Computed values

MnMgP (100) surface in #129, d$_{slab}$ = 5.6 Å
functional: PBEsol
work function Φ: 4.08 eV

CoZrSi (100) surface in #129, d$_{slab}$ = 13.0 Å
functional: v2-sregTM
work function Φ: 3.95 eV

PtCo$_2$Te$_6$ (11$\bar{2}$0) surface in #162, d$_{slab}$ = 10.0 Å
functional: HSE03
work function Φ: 5.11 eV

Hf5N4 in I4/m, (001) surface, 9.1 Å film
functional: r2SCAN
work function Φ: 2.84 eV

Fe$_3$Ti$_2$Zr (110) surface in #123, d$_{slab}$ = 8.4 Å
functional: r2SCAN
remark: doubtful
work function Φ: 4.35 eV

Zn$_3$Pt (100) surface in #139, d$_{slab}$ = 9.5 Å
functional: r2SCAN
work function Φ: 4.54 eV

Cu3Sn in I4/mmm, (100) surface, 5.7 Å film
functional: r2SCAN
work function Φ: 4.52 eV

Ga$_2$Ni$_2$ScLa (10$\bar{1}$0) surface in #164, d$_{slab}$ = 3.7 Å
functional: PBEsol
work function Φ: 4.40 eV

Cu$_2$GeSeTe$_2$ (010) surface in #44, d$_{slab}$ = 12.3 Å
functional: r2SCAN
work function Φ: 4.86 eV

Hf3RhCo2Al3 in P-62m, (10-10) surface, 5.9 Å film
functional: HSE06
work function Φ: 3.56 eV

CrCoP$_2$ (001) surface in #11, d$_{slab}$ = 17.3 Å
functional: PBEsol
work function Φ: 5.23 eV

La2CoAg in P21/m, (010) surface, 11.1 Å film
functional: LDA
work function Φ: 2.94 eV

V3Ru in Cmcm, (001) surface, 4.2 Å film
functional: r2SCAN
work function Φ: 4.55 eV

AgS$_2$ (001) surface in #205, d$_{slab}$ = 15.3 Å
functional: HSE06
remark: doubtful
work function Φ: 5.51 eV

CuAu$_8$ (001) surface in #139, d$_{slab}$ = 3.9 Å
functional: PBEsol
remark: doubtful
work function Φ: 5.25 eV

La8AuZn2 in C2/m, (100) surface, 9.0 Å film
functional: r2SCAN+D3(BJ)
work function Φ: 2.90 eV

GaSc$_3$O (110) surface in #63, d$_{slab}$ = 6.4 Å
functional: r2SCAN+D3(BJ)-ATM
work function Φ: 3.15 eV

Ti$_4$CP$_2$N (11$\bar{2}$0) surface in #164, d$_{slab}$ = 4.7 Å
functional: HSE06
work function Φ: 4.05 eV

Al$_2$Pt$_5$Y (100) surface in #139, d$_{slab}$ = 6.1 Å
functional: r2SCAN
work function Φ: 4.39 eV

TiWHf$_2$O$_8$ (001) surface in #71, d$_{slab}$ = 10.1 Å
functional: r2SCAN
work function Φ: 3.77 eV

Ni$_6$Sc$_2$Si, (0001)-oriented film, thickness ≈ 11 Å, indices referred to the ordered cell, Fe substituted for the outermost Ni
functional: PBEsol
work function Φ: 4.76 eV

PdPt$_2$Fe$_3$ (001) surface in #10, d$_{slab}$ = 13.0 Å
functional: mTASK
work function Φ: 4.28 eV

LaSrO$_4$ (010) surface in #8, d$_{slab}$ = 4.1 Å
functional: HISS
work function Φ: 5.40 eV

Hf$_2$CSb (11$\bar{2}$0) surface in #194, d$_{slab}$ = 8.4 Å
functional: BEEF-vdW
work function Φ: 4.25 eV

Pt4NiGa in Cmmm, (100) surface, 7.8 Å film
functional: v2-sregTM
work function Φ: 5.28 eV

niobium ditelluride (NbTe$_2$) in #187, 2D form, layer count 3
functional: HSE06+D3(BJ)
work function Φ: 5.28 eV

NiIrScY (110) surface in #216, d$_{slab}$ = 6.9 Å
functional: v2-sregTM
work function Φ: 3.68 eV

Zn$_2$AgSc$_4$Mg (11$\bar{2}$0) surface in #166, d$_{slab}$ = 4.8 Å
functional: r2SCAN
work function Φ: 3.84 eV

molybdenum digermanide (MoGe$_2$) in #180, (0001) surface, d$_{slab}$ = 11.2 Å
functional: LDA
work function Φ: 4.62 eV

TiZr$_2$Hf$_2$N$_5$ (110) surface in #107, d$_{slab}$ = 6.7 Å
functional: r2SCAN
work function Φ: 2.17 eV

Sc4RhPd2Ga in R-3m, (10-10) surface, 5.3 Å film
functional: r2SCAN
work function Φ: 3.38 eV

ZnCuNiY (11$\bar{2}$0) surface in #160, d$_{slab}$ = 6.2 Å
functional: rMS-RPBEl
work function Φ: 3.75 eV